Calculations on V_Ga near the SiO₂/Al₀.₂₅Ga₀.₇₅N interface on the polar faces of Al₀.₂₅Ga₀.₇₅N (5.8 Å into the Al₀.₂₅Ga₀.₇₅N from interface 1, the metal face, (0001), of Al₀.₂₅Ga₀.₇₅N against SiO₂, site bonded to 4 N) with DFT-HSE06 (remark: one site in one model; a metastable level; a broken-symmetry spin state; this method missed its lab check; includes rebonding) yield a vertical level above valence band of Al0.25Ga0.75N (charge +1 to 0) of 1.23 eV, a relaxation energy after the vertical transition (charge +1 to 0) of 0.59 eV and a mass-weighted displacement ΔQ between the charge states (+1/0) of 8.4 amu^½ Å.